Computed values

LDA gives alpha-O in C2/m (started as C2/c) a max. atomic spin moment m$_s$ of 0.563 Bohr magnetons. PBEsol gives rhombohedral LaS$_2$Tl in R$\bar{3}$m (constrained to the LaTlSe$_2$ lattice) an elastic stiffness coefficient c$_{13}$ of 14.34 GPa, an elastic stiffness coefficient c$_{33}$ of 43.77 GPa, an elastic stiffness coefficient c$_{44}$ of 14.16 GPa, a VRH Poisson's ratio of 0.240, a polycrystalline longitudinal sound velocity of 3.098 km/s and an aggregate shear-wave velocity V$_S$ of 1.811 km/s. r2SCAN gives tetragonal Ga$_3$SnSr$_2$Zn$_4$ in P$\bar{4}$m2 (at a pressure of 4 GPa) a calculated bandgap energy of 0.00 eV. BLYP gives orthorhombic As$_2$La$_4$PSb in Cmmm (biaxially strained by -2.25% in the (001) plane) a D(E) averaged from about 0.2 eV below to about 0.2 eV above E$_F$ of 0.103 states/eV per atom. QSGW predicts that tetragonal As$_2$KMg$_4$P in P4/mmm (at a pressure of 3 GPa) has a calculated minimum direct band gap of 1.885 eV. PET-OMat-S+D3(BJ) (machine-learned potential) predicts that triclinic C$_6$H$_6$In$_2$F$_2$O$_4$ in P$\bar{1}$ (at a pressure of 0.5 GPa) has a V/N of 10.7 Å^3/atom. r²SCAN+rVV10 predicts that trigonal GeIn$_2$O$_5$Sn in P3m1 has an onset energy of strong light absorption (abs. coeff. 10/μm) of 1.129 eV, a spectral reflectance at 589 nm of 25.95 %, a refractive index n (λ = 589 nm) of 2.884, an extinction coefficient κ (λ = 589 nm) of 0.701, a refractive index n (λ = 193 nm) of 1.290 and an extinction coefficient κ (λ = 193 nm) of 1.510. PBEsol predicts that tetragonal Co$_3$Pd$_5$ in P4/mmm (biaxially strained by +3% in the (001) plane) has an a-axis lattice constant of 2.745 angstrom, a cell parameter along the c axis of 14.26 angstrom, a mass density of 10.95 g/cm³, a ⟨d$_{NN}$⟩ of 2.573 angstrom, a shortest bond length from Pd to its first coordination sphere of 2.560 angstrom and a distance from palladium to the furthest atom in its first coordination sphere of 2.796 angstrom. r2SCAN predicts that rhombohedral Al$_3$Te$_2$ in R$\bar{3}$m has an enthalpy of formation of -0.06 eV/atom. HSE06 gives trigonal LaSi$_2$SrZn$_2$ in P$\bar{3}$m1 (biaxially strained by +2.25% in the (0001) plane) a D(E) averaged from about 0.2 eV below to about 0.2 eV above E$_F$ of 0.316 states/eV per atom. SG4 gives tetragonal HfTa$_3$W$_4$ in P4/mmm a V/N of 16.9 Å^3/atom. PBEsol gives CoPt2 in Immm (spins 90° spiral) a ⟨d$_{NN}$⟩ of 2.641 angstrom.